Relaxed structures from a DFT study of a neutral Cd atom on In's site in clean InAs(110)

They can include metastable forms and reference structures, such as a clean host or a free molecule. Learned potentials proposed many of the starting structures, and made any amorphous part.

A slab (As54CdH12In53, net moment 1 μB), relaxed in r2SCAN+rVV10 with the first 24 atoms held:
120
Lattice="12.9031 0 0 0 12.1652 0 0 0 32.5" pbc="T T F"
H 0 1.01 6
H 4.301 1.01 6
H 8.602 1.01 6
H 0 7.093 6
H 4.301 7.093 6
H 8.602 7.093 6
H 2.151 3.679 6.18
H 6.452 3.679 6.18
H 10.753 3.679 6.18
H 2.151 9.761 6.18
H 6.452 9.761 6.18
H 10.753 9.761 6.18
In 0 0 7.429
In 4.301 0 7.429
In 8.602 0 7.429
As 2.151 4.562 7.429
As 6.452 4.562 7.429
As 10.753 4.562 7.429
In 0 6.083 7.429
In 4.301 6.083 7.429
In 8.602 6.083 7.429
As 2.151 10.645 7.429
As 6.452 10.645 7.429
As 10.753 10.645 7.429
In 2.151 2.939 9.522
In 6.451 2.936 9.519
In 10.752 2.938 9.521
In 2.15 9.02 9.52
In 6.451 9.021 9.521
In 10.753 9.02 9.52
As 0 1.417 9.615
As 4.3 1.416 9.617
As 8.602 1.416 9.616
As 0 7.498 9.617
As 4.301 7.499 9.616
As 8.602 7.5 9.615
As 2.151 4.445 11.697
As 6.451 4.446 11.69
As 10.752 4.446 11.694
In 0 5.964 11.748
In 4.301 5.965 11.746
In 8.602 5.965 11.743
As 2.15 10.527 11.693
As 6.451 10.529 11.695
As 10.754 10.528 11.692
In 0 12.048 11.744
In 4.3 12.047 11.747
In 8.603 12.047 11.746
In 6.451 2.93 13.849
As 0 1.416 13.875
As 4.299 1.412 13.881
As 8.603 1.412 13.88
In 2.151 2.935 13.863
In 10.752 2.935 13.858
As 0.001 7.493 13.884
As 4.301 7.496 13.879
As 8.602 7.498 13.875
In 2.15 9.015 13.856
In 6.451 9.017 13.858
In 10.755 9.015 13.855
As 2.151 4.444 16.03
As 6.45 4.445 16.009
As 10.752 4.446 16.022
In 0.001 5.968 16.027
In 4.3 5.967 16.018
In 8.6 5.965 16.01
As 2.149 10.528 16.018
As 6.451 10.53 16.022
As 10.756 10.529 16.017
In 4.298 12.05 16.021
In 8.604 12.048 16.018
In 0.002 12.054 16.013
As 0.006 1.423 18.148
As 8.598 7.507 18.14
As 4.299 1.414 18.162
As 8.605 1.414 18.156
In 2.156 2.947 18.211
In 6.452 2.931 18.171
In 10.755 2.939 18.192
As 0.001 7.497 18.167
As 4.298 7.498 18.155
In 2.151 9.023 18.188
In 6.443 9.024 18.192
In 10.754 9.018 18.182
As 6.448 4.456 20.315
In 0.011 5.968 20.303
In 4.295 5.992 20.306
In 8.609 5.971 20.261
As 10.75 10.516 20.348
In 8.594 12.049 20.288
In 12.896 12.048 20.269
In 4.292 12.058 20.302
As 2.158 4.433 20.389
As 10.757 4.436 20.363
As 2.145 10.515 20.359
As 6.444 10.517 20.366
As 8.582 1.431 22.446
As 12.894 1.414 22.42
As 8.625 7.547 22.397
As 4.285 1.447 22.456
In 6.438 2.976 22.523
As 0.022 7.488 22.476
As 4.332 7.498 22.462
In 10.745 2.937 22.573
In 2.121 2.968 22.633
In 2.182 9.027 22.579
In 6.449 9.043 22.597
In 10.792 9.046 22.572
In 8.71 5.586 24.096
In 0.007 11.623 24.138
In 4.306 11.628 24.148
In 8.606 11.618 24.145
In 12.879 5.504 24.181
Cd 3.893 5.632 24.195
As 6.364 4.606 24.598
As 10.729 4.221 24.906
As 2.156 10.346 24.885
As 10.76 10.343 24.885
As 6.457 10.351 24.904
As 2.006 4.13 24.998

A slab (As54CdH12In53, net moment 0.7 μB), relaxed in r2SCAN+rVV10 with the first 24 atoms held:
120
Lattice="12.9031 0 0 0 12.1652 0 0 0 32.5" pbc="T T F"
H 0 1.01 6
H 4.301 1.01 6
H 8.602 1.01 6
H 0 7.093 6
H 4.301 7.093 6
H 8.602 7.093 6
H 2.151 3.679 6.18
H 6.452 3.679 6.18
H 10.753 3.679 6.18
H 2.151 9.761 6.18
H 6.452 9.761 6.18
H 10.753 9.761 6.18
In 0 0 7.429
In 4.301 0 7.429
In 8.602 0 7.429
As 2.151 4.562 7.429
As 6.452 4.562 7.429
As 10.753 4.562 7.429
In 0 6.083 7.429
In 4.301 6.083 7.429
In 8.602 6.083 7.429
As 2.151 10.645 7.429
As 6.452 10.645 7.429
As 10.753 10.645 7.429
In 2.151 2.939 9.522
In 6.451 2.939 9.522
In 10.753 2.94 9.522
In 2.151 9.022 9.522
In 6.452 9.022 9.522
In 10.753 9.022 9.522
As 0 1.417 9.616
As 4.301 1.417 9.616
As 8.602 1.418 9.615
As 0 7.5 9.615
As 4.301 7.5 9.615
As 8.602 7.5 9.615
As 2.151 4.447 11.695
As 6.452 4.448 11.694
As 10.753 4.448 11.694
In 0 5.968 11.747
In 4.301 5.968 11.747
In 8.602 5.969 11.748
As 2.151 10.533 11.692
As 6.452 10.532 11.693
As 10.753 10.532 11.693
In 8.602 12.053 11.749
In 0 12.053 11.751
In 4.302 12.053 11.75
As 0 1.418 13.883
As 4.301 1.418 13.883
As 8.602 1.42 13.88
In 2.151 2.941 13.866
In 6.451 2.942 13.863
In 10.754 2.942 13.863
As 0 7.502 13.876
As 4.301 7.502 13.876
As 8.602 7.502 13.878
In 2.151 9.025 13.86
In 6.452 9.025 13.861
In 10.753 9.025 13.861
As 2.151 4.451 16.026
As 6.451 4.454 16.022
As 10.754 4.454 16.023
In 0.003 5.978 16.022
In 4.298 5.978 16.022
In 8.602 5.977 16.023
As 2.151 10.54 16.018
As 6.45 10.54 16.019
As 10.754 10.54 16.019
In 0.002 12.066 16.035
In 4.299 12.066 16.035
In 8.602 12.063 16.027
As 0 7.517 18.149
As 4.301 7.517 18.149
As 0.009 1.435 18.166
As 4.293 1.434 18.166
As 8.602 1.431 18.158
In 2.151 2.983 18.237
In 6.446 2.953 18.204
In 10.758 2.953 18.204
As 8.602 7.513 18.153
In 2.15 9.043 18.2
In 6.451 9.038 18.197
In 10.753 9.038 18.197
In 0.024 5.971 20.277
In 4.277 5.971 20.277
In 8.602 5.975 20.285
In 0.004 12.102 20.332
In 4.298 12.102 20.332
In 8.602 12.065 20.295
As 2.151 4.434 20.411
As 6.446 4.448 20.365
As 10.758 4.448 20.365
As 2.151 10.546 20.354
As 6.442 10.538 20.355
As 10.762 10.538 20.355
As 8.602 1.447 22.435
As 0.004 7.521 22.421
As 4.298 7.521 22.421
As 8.602 7.529 22.425
As 0.055 1.489 22.456
As 4.247 1.489 22.456
In 6.428 2.943 22.591
In 10.777 2.943 22.591
In 6.446 9.05 22.579
In 10.759 9.05 22.579
In 2.151 9.055 22.578
Cd 2.151 3.092 22.763
In 8.602 5.548 24.127
In 8.603 11.632 24.133
In 4.312 11.66 24.115
In 12.894 11.66 24.115
In 0.026 5.582 24.183
In 4.276 5.582 24.182
As 6.447 4.292 24.87
As 10.757 4.292 24.87
As 2.152 10.384 24.861
As 6.45 10.36 24.878
As 10.756 10.36 24.877
As 2.151 4.418 25.066

A slab (As54CdH12In53, net moment 0.5 μB), relaxed in r2SCAN+rVV10 with the first 24 atoms held:
120
Lattice="12.9031 0 0 0 12.1652 0 0 0 32.5" pbc="T T F"
H 0 1.01 6
H 4.301 1.01 6
H 8.602 1.01 6
H 0 7.093 6
H 4.301 7.093 6
H 8.602 7.093 6
H 2.151 3.679 6.18
H 6.452 3.679 6.18
H 10.753 3.679 6.18
H 2.151 9.761 6.18
H 6.452 9.761 6.18
H 10.753 9.761 6.18
In 0 0 7.429
In 4.301 0 7.429
In 8.602 0 7.429
As 2.151 4.562 7.429
As 6.452 4.562 7.429
As 10.753 4.562 7.429
In 0 6.083 7.429
In 4.301 6.083 7.429
In 8.602 6.083 7.429
As 2.151 10.645 7.429
As 6.452 10.645 7.429
As 10.753 10.645 7.429
In 2.151 2.939 9.523
In 6.452 2.939 9.523
In 10.753 2.941 9.523
In 2.151 9.023 9.523
In 6.452 9.023 9.523
In 10.753 9.022 9.522
As 0 1.417 9.615
As 4.301 1.417 9.615
As 8.603 1.417 9.615
As 0 7.5 9.616
As 4.301 7.501 9.613
As 8.602 7.5 9.616
As 2.151 4.447 11.694
As 6.452 4.446 11.694
As 10.753 4.451 11.694
In 4.302 5.968 11.745
As 2.151 10.532 11.694
As 6.453 10.532 11.694
As 10.753 10.53 11.695
In 0 12.053 11.748
In 4.302 12.053 11.75
In 8.603 12.053 11.749
In 0.003 5.97 11.75
In 8.6 5.97 11.75
As 0.001 1.422 13.877
As 4.302 1.42 13.88
As 8.603 1.422 13.878
In 2.153 2.946 13.869
In 6.451 2.947 13.87
In 10.754 2.945 13.863
As 0.004 7.498 13.883
As 4.302 7.498 13.872
As 8.6 7.498 13.883
In 2.155 9.025 13.864
In 6.45 9.025 13.864
In 10.754 9.015 13.859
As 2.162 4.455 16.028
As 6.443 4.454 16.029
As 10.754 4.457 16.023
In 0.01 5.975 16.033
In 4.303 6.008 16.045
In 8.595 5.975 16.033
As 2.15 10.542 16.02
As 6.455 10.541 16.02
As 10.754 10.526 16.018
In 4.303 12.064 16.029
In 8.609 12.056 16.018
In 12.9 12.057 16.017
As -0.001 1.422 18.147
As 8.608 1.422 18.147
As 4.304 1.436 18.156
In 2.145 2.96 18.218
In 6.463 2.961 18.22
In 10.755 2.951 18.199
As 0.012 7.515 18.161
As 4.302 7.502 18.178
As 8.594 7.514 18.161
In 2.18 9.028 18.193
In 6.427 9.027 18.194
In 10.755 9.022 18.197
In 0.027 5.969 20.291
Cd 4.305 5.996 20.322
In 8.583 5.969 20.292
In 0.008 12.063 20.286
In 4.305 12.071 20.291
In 8.602 12.063 20.287
As 2.164 4.458 20.353
As 6.444 4.458 20.355
As 10.756 4.465 20.351
As 2.156 10.528 20.365
As 6.453 10.528 20.365
As 10.756 10.529 20.355
As 0 1.444 22.432
As 8.612 1.443 22.433
As 4.306 1.465 22.43
As 0.015 7.542 22.432
As 8.596 7.541 22.433
As 4.305 7.569 22.439
In 2.144 2.991 22.556
In 6.469 2.991 22.555
In 10.758 2.978 22.567
In 2.17 9.073 22.622
In 6.442 9.073 22.622
In 10.757 9.052 22.585
In 0.012 5.567 24.136
In 4.309 5.612 24.124
In 8.603 5.566 24.136
In 0 11.658 24.156
In 4.308 11.678 24.155
In 8.616 11.657 24.156
As 2.168 4.295 24.862
As 6.446 4.294 24.862
As 10.759 4.289 24.869
As 2.153 10.41 24.913
As 6.461 10.41 24.913
As 10.759 10.364 24.888

A slab (As54CdH12In53, net moment 0.2 μB), relaxed in r2SCAN+rVV10 with the first 24 atoms held:
120
Lattice="12.9031 0 0 0 12.1652 0 0 0 32.5" pbc="T T F"
H 0 1.01 6
H 4.301 1.01 6
H 8.602 1.01 6
H 0 7.093 6
H 4.301 7.093 6
H 8.602 7.093 6
H 2.151 3.679 6.18
H 6.452 3.679 6.18
H 10.753 3.679 6.18
H 2.151 9.761 6.18
H 6.452 9.761 6.18
H 10.753 9.761 6.18
In 0 0 7.429
In 4.301 0 7.429
In 8.602 0 7.429
As 2.151 4.562 7.429
As 6.452 4.562 7.429
As 10.753 4.562 7.429
In 0 6.083 7.429
In 4.301 6.083 7.429
In 8.602 6.083 7.429
As 2.151 10.645 7.429
As 6.452 10.645 7.429
As 10.753 10.645 7.429
In 2.151 2.938 9.518
In 6.45 2.94 9.524
In 10.755 2.94 9.524
In 2.151 9.023 9.524
In 6.453 9.023 9.523
In 10.752 9.023 9.523
As 0 1.415 9.616
As 4.301 1.415 9.616
As 8.602 1.419 9.615
As 0 7.501 9.615
As 4.302 7.501 9.615
As 8.602 7.498 9.617
As 2.151 4.447 11.683
As 6.449 4.445 11.698
As 10.757 4.445 11.698
In 0.004 5.971 11.75
In 4.299 5.971 11.75
In 8.603 5.961 11.746
As 2.151 10.533 11.694
As 6.453 10.535 11.692
As 10.752 10.535 11.692
In 0.002 12.057 11.757
In 4.301 12.057 11.757
In 8.603 12.058 11.752
As 0.01 1.418 13.888
As 4.293 1.418 13.888
As 8.603 1.42 13.886
In 6.445 2.938 13.87
In 10.762 2.939 13.871
In 2.152 2.969 13.873
As 4.305 7.507 13.877
As 8.603 7.489 13.879
As 12.901 7.508 13.876
In 2.152 9.029 13.865
In 6.459 9.02 13.855
In 10.748 9.021 13.855
As 2.151 4.445 16.028
As 6.444 4.454 16.028
As 10.763 4.455 16.028
In 0.027 5.969 16.014
In 4.278 5.968 16.015
In 8.604 5.964 16.026
As 2.153 10.546 16.02
As 6.457 10.525 16.016
As 10.752 10.525 16.016
In 4.315 12.067 16.048
In 8.605 12.055 16.03
In 12.895 12.067 16.047
As 0.018 1.435 18.152
As 4.287 1.435 18.152
As 8.605 1.434 18.154
In 6.433 2.925 18.194
In 10.777 2.926 18.194
Cd 2.154 2.966 18.209
As 0.007 7.504 18.157
As 4.299 7.504 18.157
As 8.605 7.51 18.154
In 2.153 9.039 18.192
In 6.448 9.029 18.196
In 10.762 9.029 18.197
As 6.445 4.459 20.344
As 10.766 4.459 20.344
In 0.032 5.988 20.309
In 4.277 5.988 20.309
In 8.606 5.979 20.288
In 4.313 12.081 20.268
In 8.607 12.065 20.282
In 12.902 12.082 20.268
As 2.154 4.451 20.363
As 2.155 10.543 20.356
As 6.457 10.527 20.365
As 10.756 10.528 20.364
As 0.016 1.465 22.427
As 4.294 1.465 22.427
As 8.606 1.462 22.425
As 8.607 7.527 22.443
As 0 7.546 22.454
As 4.31 7.546 22.455
In 2.155 3.026 22.589
In 6.449 2.986 22.567
In 10.765 2.986 22.568
In 2.155 9.072 22.584
In 6.463 9.065 22.597
In 10.751 9.066 22.597
In 0.006 11.668 24.138
In 4.308 11.668 24.138
In 8.608 11.67 24.143
In 0.014 5.574 24.161
In 4.3 5.574 24.161
In 8.609 5.557 24.15
As 2.156 4.294 24.925
As 6.453 4.282 24.882
As 10.763 4.282 24.882
As 2.156 10.391 24.885
As 6.459 10.393 24.891
As 10.756 10.393 24.891

A slab (As54CdH12In53, net moment 0.2 μB), relaxed in r2SCAN+rVV10 with the first 24 atoms held:
120
Lattice="12.9031 0 0 0 12.1652 0 0 0 32.5" pbc="T T F"
H 0 1.01 6
H 4.301 1.01 6
H 8.602 1.01 6
H 0 7.093 6
H 4.301 7.093 6
H 8.602 7.093 6
H 2.151 3.679 6.18
H 6.452 3.679 6.18
H 10.753 3.679 6.18
H 2.151 9.761 6.18
H 6.452 9.761 6.18
H 10.753 9.761 6.18
In 0 0 7.429
In 4.301 0 7.429
In 8.602 0 7.429
As 2.151 4.562 7.429
As 6.452 4.562 7.429
As 10.753 4.562 7.429
In 0 6.083 7.429
In 4.301 6.083 7.429
In 8.602 6.083 7.429
As 2.151 10.645 7.429
As 6.452 10.645 7.429
As 10.753 10.645 7.429
In 6.444 2.938 9.525
In 10.761 2.938 9.526
In 2.151 2.961 9.534
In 2.151 9.026 9.525
In 6.456 9.02 9.518
In 10.749 9.02 9.518
As 0.007 1.413 9.618
As 4.295 1.413 9.618
As 8.602 1.418 9.617
As 4.305 7.506 9.613
As 8.602 7.492 9.619
As 12.899 7.506 9.612
As 2.151 4.439 11.695
As 6.442 4.447 11.699
As 10.762 4.447 11.699
In 0.026 5.961 11.735
In 4.276 5.96 11.736
In 8.603 5.954 11.748
As 2.152 10.54 11.693
As 6.456 10.523 11.69
As 10.75 10.523 11.69
In 4.312 12.062 11.768
In 8.603 12.05 11.75
In 12.895 12.061 11.767
As 0.016 1.424 13.876
As 4.286 1.424 13.876
As 8.603 1.424 13.877
In 6.431 2.915 13.856
In 10.776 2.915 13.856
Cd 2.152 2.954 13.86
As 0.006 7.492 13.879
As 4.297 7.492 13.879
As 8.603 7.497 13.877
In 2.152 9.027 13.855
In 6.447 9.017 13.858
In 10.76 9.017 13.857
As 2.152 4.452 16.016
As 6.443 4.46 16.008
As 10.765 4.46 16.007
In 0.029 5.976 16.035
In 4.276 5.975 16.035
In 8.604 5.968 16.017
As 2.152 10.549 16.015
As 6.456 10.531 16.022
As 10.753 10.531 16.022
In 4.312 12.073 15.995
In 8.605 12.059 16.012
In 12.897 12.074 15.996
As 0.012 1.437 18.145
As 4.293 1.437 18.145
As 8.604 1.438 18.147
In 2.153 2.991 18.185
In 6.446 2.957 18.178
In 10.762 2.958 18.178
As 4.307 7.527 18.161
As 8.604 7.51 18.153
As 12.902 7.528 18.161
In 2.153 9.049 18.186
In 6.459 9.041 18.198
In 10.75 9.041 18.198
In 0.007 5.997 20.291
In 4.3 5.997 20.291
In 8.605 5.987 20.288
In 0.004 12.085 20.282
In 4.302 12.085 20.282
In 8.605 12.084 20.285
As 2.153 4.456 20.379
As 6.45 4.455 20.352
As 10.759 4.455 20.352
As 2.153 10.545 20.358
As 6.455 10.547 20.361
As 10.754 10.547 20.361
As 0.003 1.457 22.444
As 4.303 1.457 22.444
As 8.605 1.461 22.441
As 0.002 7.541 22.447
As 4.305 7.541 22.447
As 8.605 7.539 22.439
In 2.153 2.987 22.6
In 6.452 2.988 22.579
In 10.758 2.988 22.58
In 2.153 9.07 22.582
In 6.455 9.07 22.583
In 10.754 9.07 22.583
In 8.605 5.572 24.148
In 0.002 11.653 24.15
In 4.306 11.653 24.15
In 8.605 11.657 24.148
In 0.006 5.573 24.155
In 4.302 5.573 24.156
As 2.154 4.295 24.909
As 6.455 4.291 24.89
As 10.756 4.292 24.89
As 2.154 10.374 24.891
As 6.457 10.374 24.893
As 10.754 10.374 24.893
